Simulation summary

When V_C near the SiO₂/4H-SiC(11̄00) interface (interface 1, 5.6 Å deep in SiC (4H polytype), site with Si coordination number 4) is calculated with TASK (remark: one site in one model; the same calculation in HSE06 missed its lab check), the (-1/-2) charge transition level above the VBM of 4H-SiC is 2.40 eV.
We ran DFT-HSE06 on C at an interstitial site near the interface between (0001)-oriented 4H-SiC and its Al₂O₃ overlayer (4.0 Å into the amorphous Al₂O₃ from interface 2, the C face, (0001̄), of 4H-SiC against Al₂O₃, bonded to 1 Al + 2 O at charge +2, bonded to 5 Al at charge -4) (remark: one site in one model; a metastable level; the glass itself may hold the carrier; includes a wider rearrangement of the stack; not converged with the cell's size; its depth differs with its charge; this method missed its lab check) and found that its (0/-1) charge transition level above the VBM of 4H-SiC is 3.10 eV, its energy of the 4H-SiC CBM above the 0/-1 transition level is 0.03 eV, its 0/-1 CTL referenced to the VBM of amorphous Al₂O₃ is 5.18 eV, its (0/-1) charge transition level below the CBM of amorphous Al₂O₃ is 0.26 eV, its (-2/-3) charge transition level above the VBM of 4H-SiC is 2.31 eV and its energy of the 4H-SiC CBM above the -2/-3 transition level is 0.83 eV.